1. isolated neutral Sc–Xe atom pair, vs. Ecm, classical scattering on the repulsive part of V(r), lowest state found: scalar-relativistic ωB97M-V (remark: not checked against measurements) diffusion cross-section Q⁽¹⁾ at E = 100 eV 5.16 Å², diffusion cross-section Q⁽¹⁾ at E = 300 eV 3.02 Å², diffusion cross-section Q⁽¹⁾ at E = 1000 eV 1.49 Å², diffusion cross-section Q⁽¹⁾ at E = 3000 eV 0.749 Å²
2. isolated neutral Al–Pb atom pair, vs. Ecm, classical scattering on the repulsive part of V(r), lowest state found: scalar-relativistic LDA (remark: not checked against measurements) diffusion cross-section Q⁽¹⁾ at E = 100 eV 4.14 Å², diffusion cross-section Q⁽¹⁾ at E = 300 eV 2.55 Å², diffusion cross-section Q⁽¹⁾ at E = 1000 eV 1.33 Å², diffusion cross-section Q⁽¹⁾ at E = 3000 eV 0.665 Å²
3. isolated neutral Kr–Sn atom pair, vs. Ecm, classical scattering on the repulsive part of V(r), lowest state found: scalar-relativistic ωB97M-V (remark: not checked against measurements) diffusion cross-section Q⁽¹⁾ at E = 100 eV 5.25 Å², diffusion cross-section Q⁽¹⁾ at E = 300 eV 3.22 Å², diffusion cross-section Q⁽¹⁾ at E = 1000 eV 1.79 Å², diffusion cross-section Q⁽¹⁾ at E = 3000 eV 0.932 Å²
4. isolated neutral Zn–Os atom pair, vs. Ecm, classical scattering on the repulsive part of V(r), lowest state found: scalar-relativistic r²SCAN (remark: not checked against measurements) diffusion cross-section Q⁽¹⁾ at E = 100 eV 4.40 Å², diffusion cross-section Q⁽¹⁾ at E = 300 eV 2.83 Å², diffusion cross-section Q⁽¹⁾ at E = 1000 eV 1.63 Å², diffusion cross-section Q⁽¹⁾ at E = 3000 eV 0.922 Å²
5. an isolated pair of neutral Mg and I atoms, lowest electronic state found, classical scattering by the repulsive part of the potential, by centre-of-mass energy: scalar-relativistic ωB97M-V (remark: not checked against measurements) diffusion cross-section Q⁽¹⁾ at E = 100 eV 4.01 Å², diffusion cross-section Q⁽¹⁾ at E = 300 eV 2.33 Å², diffusion cross-section Q⁽¹⁾ at E = 1000 eV 1.18 Å², diffusion cross-section Q⁽¹⁾ at E = 3000 eV 0.550 Å²
6. isolated neutral Be–I atom pair, vs. Ecm, classical scattering on the repulsive part of V(r), lowest state found: scalar-relativistic r²SCAN (remark: not checked against measurements) diffusion cross-section Q⁽¹⁾ at E = 100 eV 2.71 Å², diffusion cross-section Q⁽¹⁾ at E = 300 eV 1.43 Å², diffusion cross-section Q⁽¹⁾ at E = 1000 eV 0.626 Å²
7. isolated neutral Ge–Cd atom pair, vs. Ecm, classical scattering on the repulsive part of V(r), lowest state found: scalar-relativistic PBE0 (remark: not checked against measurements) diffusion cross-section Q⁽¹⁾ at E = 100 eV 4.49 Å², diffusion cross-section Q⁽¹⁾ at E = 300 eV 2.91 Å², diffusion cross-section Q⁽¹⁾ at E = 1000 eV 1.59 Å², diffusion cross-section Q⁽¹⁾ at E = 3000 eV 0.835 Å²
8. isolated neutral P–Sb atom pair, vs. Ecm, classical scattering on the repulsive part of V(r), lowest state found: scalar-relativistic MP2 (remark: not checked against measurements) diffusion cross-section Q⁽¹⁾ at E = 100 eV 4.16 Å², diffusion cross-section Q⁽¹⁾ at E = 300 eV 2.47 Å², diffusion cross-section Q⁽¹⁾ at E = 1000 eV 1.29 Å²
9. isolated neutral Na–Ca atom pair, vs. Ecm, classical scattering on the repulsive part of V(r), lowest state found: scalar-relativistic PBE0 (remark: not checked against measurements) diffusion cross-section Q⁽¹⁾ at E = 100 eV 2.95 Å², diffusion cross-section Q⁽¹⁾ at E = 300 eV 1.50 Å², diffusion cross-section Q⁽¹⁾ at E = 1000 eV 0.688 Å², diffusion cross-section Q⁽¹⁾ at E = 3000 eV 0.285 Å²
10. isolated neutral Al–Xe atom pair, vs. Ecm, classical scattering on the repulsive part of V(r), lowest state found: scalar-relativistic CCSD(T) (remark: not checked against measurements) diffusion cross-section Q⁽¹⁾ at E = 100 eV 4.49 Å², diffusion cross-section Q⁽¹⁾ at E = 300 eV 2.50 Å²
11. isolated neutral N–Cu atom pair, vs. Ecm, classical scattering on the repulsive part of V(r), lowest state found: scalar-relativistic CCSD(T) (remark: not checked against measurements) diffusion cross-section Q⁽¹⁾ at E = 100 eV 2.02 Å², diffusion cross-section Q⁽¹⁾ at E = 300 eV 1.14 Å², diffusion cross-section Q⁽¹⁾ at E = 1000 eV 0.567 Å², diffusion cross-section Q⁽¹⁾ at E = 3000 eV 0.243 Å²
12. isolated neutral Al–Ti atom pair, vs. Ecm, classical scattering on the repulsive part of V(r), lowest state found: scalar-relativistic ωB97M-V (remark: not checked against measurements) diffusion cross-section Q⁽¹⁾ at E = 100 eV 3.17 Å², diffusion cross-section Q⁽¹⁾ at E = 300 eV 1.75 Å², diffusion cross-section Q⁽¹⁾ at E = 1000 eV 0.766 Å², diffusion cross-section Q⁽¹⁾ at E = 3000 eV 0.340 Å²
13. an isolated pair of neutral Cl and Rb atoms, lowest electronic state found, classical scattering by the repulsive part of the potential, by centre-of-mass energy: scalar-relativistic PBE0 (remark: not checked against measurements) diffusion cross-section Q⁽¹⁾ at E = 100 eV 4.23 Å², diffusion cross-section Q⁽¹⁾ at E = 300 eV 2.45 Å², diffusion cross-section Q⁽¹⁾ at E = 1000 eV 1.16 Å², diffusion cross-section Q⁽¹⁾ at E = 3000 eV 0.553 Å²
14. an isolated pair of neutral K and Y atoms, lowest electronic state found, classical scattering by the repulsive part of the potential, by centre-of-mass energy: scalar-relativistic CCSD(T) (remark: not checked against measurements) diffusion cross-section Q⁽¹⁾ at E = 100 eV 4.46 Å², diffusion cross-section Q⁽¹⁾ at E = 300 eV 2.57 Å², diffusion cross-section Q⁽¹⁾ at E = 1000 eV 1.26 Å²
15. an isolated pair of neutral He and Kr atoms, lowest electronic state found, classical scattering by the repulsive part of the potential, by centre-of-mass energy: scalar-relativistic r²SCAN (remark: this method missed its lab check on noble gases' repulsion below 80 eV) diffusion cross-section Q⁽¹⁾ at E = 100 eV 1.64 Å², diffusion cross-section Q⁽¹⁾ at E = 300 eV 0.764 Å², diffusion cross-section Q⁽¹⁾ at E = 1000 eV 0.277 Å², diffusion cross-section Q⁽¹⁾ at E = 3000 eV 0.0969 Å²
16. an isolated pair of neutral V and Co atoms, lowest electronic state found, classical scattering by the repulsive part of the potential, by centre-of-mass energy: scalar-relativistic PBE0 (remark: not checked against measurements) diffusion cross-section Q⁽¹⁾ at E = 100 eV 2.87 Å², diffusion cross-section Q⁽¹⁾ at E = 300 eV 1.81 Å², diffusion cross-section Q⁽¹⁾ at E = 1000 eV 0.998 Å², diffusion cross-section Q⁽¹⁾ at E = 3000 eV 0.520 Å²